Calculations on C16H20N2O2 [P1] with r²SCAN+rVV10 yield a 2p-projected electron count per C site in the occupied bands of 2.8, a centroid of the occupied C 2p PDOS (E_VBM = 0) of -4.68 eV, a 1s-projected electron count per H site in the occupied bands of 0.7, a centroid of the occupied H 1s PDOS (E_VBM = 0) of -4.96 eV, a 2p-projected electron count per O site in the occupied bands of 4.7 and a centroid of the occupied O 2p PDOS (E_VBM = 0) of -2.53 eV.

Calculations on La2Pt4InGe3 [P-4m2] with r²SCAN yield a 5d-projected electron count per La site in the occupied bands of 2.1, an occupied La 5d band center relative to the Fermi level of -2.77 eV, a 4f-projected electron count per La site in the occupied bands of 0.2, an occupied La 4f band center relative to the Fermi level of -2.20 eV, a 5d-projected electron count per Pt site in the occupied bands of 9.0 and an occupied Pt 5d band center relative to the Fermi level of -3.71 eV.

With r²SCAN, we obtain for Hf2TiC2 [C2/m] a 5d-projected electron count per Hf site in the occupied bands of 2.9, a 3d-projected electron count per Ti site in the occupied bands of 2.7, an occupied Ti 3d band center relative to the Fermi level of -2.03 eV, a 2p-projected electron count per C site in the occupied bands of 3.4 and an occupied C 2p band center relative to the Fermi level of -3.26 eV.

Calculations on NbO2F [Cc] with r²SCAN yield a 4d-projected electron count per Nb site in the occupied bands of 2.4, a centroid of the occupied Nb 4d PDOS (E_VBM = 0) of -3.52 eV, a 2p-projected electron count per O site in the occupied bands of 4.8, a centroid of the occupied O 2p PDOS (E_VBM = 0) of -2.01 eV, a 2p-projected electron count per F site in the occupied bands of 5.6 and a centroid of the occupied F 2p PDOS (E_VBM = 0) of -3.57 eV.

Calculations on C4H10Cl4MoO2 [Cc] with r²SCAN+rVV10 yield a 2p-projected electron count per O site in the occupied bands of 4.2, a centroid of the occupied O 2p PDOS (E_VBM = 0) of -5.73 eV, a 3p-projected electron count per Cl site in the occupied bands of 5.4 and a centroid of the occupied Cl 3p PDOS (E_VBM = 0) of -3.01 eV.

Calculations on LiTaFeGe [F-43m] with r²SCAN yield a 5d-projected electron count per Ta site in the occupied bands of 4.2, a centroid of the occupied Ta 5d PDOS (E_VBM = 0) of -2.32 eV, a 3d-projected electron count per Fe site in the occupied bands of 7.1, a centroid of the occupied Fe 3d PDOS (E_VBM = 0) of -1.48 eV, a 4s-projected electron count per Ge site in the occupied bands of 1.3 and a centroid of the occupied Ge 4s PDOS (E_VBM = 0) of -9.65 eV.

With r²SCAN, we obtain for Ca2Pd6Sb3 [P-62m] a 4d-projected electron count per Pd site in the occupied bands of 9.4, an occupied Pd 4d band center relative to the Fermi level of -2.94 eV, a 5s-projected electron count per Sb site in the occupied bands of 1.6, an occupied Sb 5s band center relative to the Fermi level of -10.10 eV, a 5p-projected electron count per Sb site in the occupied bands of 3.7 and an occupied Sb 5p band center relative to the Fermi level of -3.59 eV.

With r²SCAN+rVV10, we obtain for BaPdSb [P-6m2] a 5p-projected electron count per Ba site in the occupied bands of 6.0, an occupied Ba 5p band center relative to the Fermi level of -13.25 eV, a 4d-projected electron count per Pd site in the occupied bands of 9.5, an occupied Pd 4d band center relative to the Fermi level of -2.56 eV, a 5s-projected electron count per Sb site in the occupied bands of 1.7 and an occupied Sb 5s band center relative to the Fermi level of -9.01 eV.

With r²SCAN, we obtain for TiAs2O7 [P21/c] a 2p-projected electron count per O site in the occupied bands of 4.9 and a centroid of the occupied O 2p PDOS (E_VBM = 0) of -2.20 eV.

With r²SCAN, we obtain for Sr2Ga5Ge3 [P-4m2] a 4p-projected electron count per Ge site in the occupied bands of 2.9 and an occupied Ge 4p band center relative to the Fermi level of -3.85 eV.

With r²SCAN, we obtain for BaPd4In6 [P-6m2] a 5p-projected electron count per Ba site in the occupied bands of 5.9, an occupied Ba 5p band center relative to the Fermi level of -13.57 eV, a 4d-projected electron count per Pd site in the occupied bands of 9.4, an occupied Pd 4d band center relative to the Fermi level of -3.06 eV, a 5s-projected electron count per In site in the occupied bands of 1.2 and an occupied In 5s band center relative to the Fermi level of -5.48 eV.

With r²SCAN+rVV10, we obtain for La5ScSe6 [C2/m] a 5d-projected electron count per La site in the occupied bands of 2.2, a 4f-projected electron count per La site in the occupied bands of 0.2, an occupied La 4f band center relative to the Fermi level of -2.30 eV, a 3d-projected electron count per Sc site in the occupied bands of 1.8, an occupied Sc 3d band center relative to the Fermi level of -2.96 eV and a 4p-projected electron count per Se site in the occupied bands of 4.5.

With r²SCAN, we obtain for Ag3SnAs7 [P21/m] a 4s-projected electron count per As site in the occupied bands of 1.7, a centroid of the occupied As 4s PDOS (E_VBM = 0) of -11.15 eV, a 4p-projected electron count per As site in the occupied bands of 3.4 and a centroid of the occupied As 4p PDOS (E_VBM = 0) of -3.62 eV.

With r²SCAN, we obtain for SrAu4Ga [Cmcm] a 5d-projected electron count per Au site in the occupied bands of 9.7, an occupied Au 5d band center relative to the Fermi level of -4.45 eV, a 4s-projected electron count per Ga site in the occupied bands of 1.5, an occupied Ga 4s band center relative to the Fermi level of -6.59 eV, a 4p-projected electron count per Ga site in the occupied bands of 2.5 and an occupied Ga 4p band center relative to the Fermi level of -3.56 eV.

Calculations on K5InO4 [Pmmn] with r²SCAN yield a 2p-projected electron count per O site in the occupied bands of 5.2 and a centroid of the occupied O 2p PDOS (E_VBM = 0) of -0.55 eV.

Calculations on NiCr3(OH)6Cl2 [R-3m] with r²SCAN+U yield a 3d-projected electron count per Ni site in the occupied bands of 8.2, a centroid of the occupied Ni 3d PDOS (E_VBM = 0) of -4.21 eV, a 3d-projected electron count per Cr site in the occupied bands of 4.4, a centroid of the occupied Cr 3d PDOS (E_VBM = 0) of -1.54 eV, a 2p-projected electron count per O site in the occupied bands of 5.1 and a centroid of the occupied O 2p PDOS (E_VBM = 0) of -5.65 eV.

Calculations on Rb2U3O8(IO3)4 [P-1] with r²SCAN yield a 4p-projected electron count per Rb site in the occupied bands of 6.0, a centroid of the occupied Rb 4p PDOS (E_VBM = 0) of -8.28 eV, a 6d-projected electron count per U site in the occupied bands of 1.7, a centroid of the occupied U 6d PDOS (E_VBM = 0) of -3.29 eV, a 5f-projected electron count per U site in the occupied bands of 2.6 and a centroid of the occupied U 5f PDOS (E_VBM = 0) of -1.81 eV.

With r²SCAN+rVV10, we obtain for Bi2S3 [R-3m] a 6s-projected electron count per Bi site in the occupied bands of 2.0, a centroid of the occupied Bi 6s PDOS (E_VBM = 0) of -10.11 eV, a 6p-projected electron count per Bi site in the occupied bands of 2.2, a 3p-projected electron count per S site in the occupied bands of 4.6 and a centroid of the occupied S 3p PDOS (E_VBM = 0) of -2.40 eV.

Calculations on BaCuIn2Ge [I4mm] with r²SCAN yield a 5p-projected electron count per In site in the occupied bands of 2.2, an occupied In 5p band center relative to the Fermi level of -3.14 eV, a 4s-projected electron count per Ge site in the occupied bands of 1.5, an occupied Ge 4s band center relative to the Fermi level of -8.22 eV, a 4p-projected electron count per Ge site in the occupied bands of 3.2 and an occupied Ge 4p band center relative to the Fermi level of -2.45 eV.

With r²SCAN, we obtain for Mn2Pd8Zn [C2/m] a 3d-projected electron count per Mn site in the occupied bands of 5.4, an occupied Mn 3d band center relative to the Fermi level of -3.09 eV, a 4d-projected electron count per Pd site in the occupied bands of 9.4, an occupied Pd 4d band center relative to the Fermi level of -2.61 eV, a 3d-projected electron count per Zn site in the occupied bands of 10 and an occupied Zn 3d band center relative to the Fermi level of -6.97 eV.

With r²SCAN, we obtain for Sc5Ga6Al [Immm] a 3d-projected electron count per Sc site in the occupied bands of 1.9, an occupied Sc 3d band center relative to the Fermi level of -1.80 eV, a 4s-projected electron count per Ga site in the occupied bands of 1.2, an occupied Ga 4s band center relative to the Fermi level of -6.42 eV, a 4p-projected electron count per Ga site in the occupied bands of 2.3 and an occupied Ga 4p band center relative to the Fermi level of -2.75 eV.

With r²SCAN+rVV10, we obtain for RbTcO2F4 [P-421m] a 4p-projected electron count per Rb site in the occupied bands of 6.0, a centroid of the occupied Rb 4p PDOS (E_VBM = 0) of -6.73 eV, a 4d-projected electron count per Tc site in the occupied bands of 4.0, a centroid of the occupied Tc 4d PDOS (E_VBM = 0) of -4.47 eV, a 2p-projected electron count per O site in the occupied bands of 4.4 and a centroid of the occupied O 2p PDOS (E_VBM = 0) of -1.97 eV.

With r²SCAN+rVV10, we obtain for NbOF3 [Aem2] a 4d-projected electron count per Nb site in the occupied bands of 2.3, a centroid of the occupied Nb 4d PDOS (E_VBM = 0) of -3.47 eV, a 2p-projected electron count per O site in the occupied bands of 4.7, a centroid of the occupied O 2p PDOS (E_VBM = 0) of -1.78 eV, a 2p-projected electron count per F site in the occupied bands of 5.5 and a centroid of the occupied F 2p PDOS (E_VBM = 0) of -2.34 eV.

Calculations on GeSe [R-3m] with r²SCAN+rVV10 yield a 4s-projected electron count per Ge site in the occupied bands of 1.6, a centroid of the occupied Ge 4s PDOS (E_VBM = 0) of -8.63 eV, a 4p-projected electron count per Ge site in the occupied bands of 2.2, a 4p-projected electron count per Se site in the occupied bands of 4.3 and a centroid of the occupied Se 4p PDOS (E_VBM = 0) of -4.20 eV.

Calculations on MgMnTe2 [P-4m2] with r²SCAN+rVV10 yield a 3d-projected electron count per Mn site in the occupied bands of 5.4, a centroid of the occupied Mn 3d PDOS (E_VBM = 0) of -2.55 eV, a 5s-projected electron count per Te site in the occupied bands of 1.8, a centroid of the occupied Te 5s PDOS (E_VBM = 0) of -10.20 eV, a 5p-projected electron count per Te site in the occupied bands of 5.2 and a centroid of the occupied Te 5p PDOS (E_VBM = 0) of -1.73 eV.

With r²SCAN, we obtain for VPd6Ga [P4/mmm] a 4p-projected electron count per Ga site in the occupied bands of 1.9 and an occupied Ga 4p band center relative to the Fermi level of -4.00 eV.

With r²SCAN+rVV10, we obtain for C16H20AuN4NaO4S6 [P-1] a 2p-projected electron count per N site in the occupied bands of 3.6, a centroid of the occupied N 2p PDOS (E_VBM = 0) of -4.51 eV, a 1s-projected electron count per H site in the occupied bands of 0.6, a centroid of the occupied H 1s PDOS (E_VBM = 0) of -5.76 eV, a 3p-projected electron count per S site in the occupied bands of 3.9 and a centroid of the occupied S 3p PDOS (E_VBM = 0) of -3.53 eV.

With r²SCAN+rVV10, we obtain for C5H5AgClN3O3 [P21212] a 2p-projected electron count per N site in the occupied bands of 3.2, a centroid of the occupied N 2p PDOS (E_VBM = 0) of -6.39 eV, a 1s-projected electron count per H site in the occupied bands of 0.6, a centroid of the occupied H 1s PDOS (E_VBM = 0) of -6.98 eV, a 3p-projected electron count per Cl site in the occupied bands of 5.0 and a centroid of the occupied Cl 3p PDOS (E_VBM = 0) of -4.11 eV.

With r²SCAN, we obtain for CeGdZn2As2O2 [P4mm] a 5d-projected electron count per Ce site in the occupied bands of 1.3, a centroid of the occupied Ce 5d PDOS (E_VBM = 0) of -5.07 eV, a 4f-projected electron count per Ce site in the occupied bands of 1.2, a centroid of the occupied Ce 4f PDOS (E_VBM = 0) of -0.57 eV, a 5d-projected electron count per Gd site in the occupied bands of 1.3 and a centroid of the occupied Gd 5d PDOS (E_VBM = 0) of -5.09 eV.

With r²SCAN+U, we obtain for Cr2(PO4)3 [R-3] a 3d-projected electron count per Cr site in the occupied bands of 3.9, an occupied Cr 3d band center relative to the Fermi level of -3.63 eV, a 3p-projected electron count per P site in the occupied bands of 1.0, an occupied P 3p band center relative to the Fermi level of -5.56 eV, a 2p-projected electron count per O site in the occupied bands of 4.9 and an occupied O 2p band center relative to the Fermi level of -3.39 eV.

Calculations on Bi7Sb [Cm] with r²SCAN+rVV10 yield a 5p-projected electron count per Sb site in the occupied bands of 3.3 and an occupied Sb 5p band center relative to the Fermi level of -2.69 eV.

With r²SCAN, we obtain for Sc4Ni2RhIn [R-3m] a 3d-projected electron count per Sc site in the occupied bands of 1.9, an occupied Sc 3d band center relative to the Fermi level of -2.09 eV, a 3d-projected electron count per Ni site in the occupied bands of 8.8, an occupied Ni 3d band center relative to the Fermi level of -1.93 eV, a 4d-projected electron count per Rh site in the occupied bands of 8.4 and an occupied Rh 4d band center relative to the Fermi level of -2.95 eV.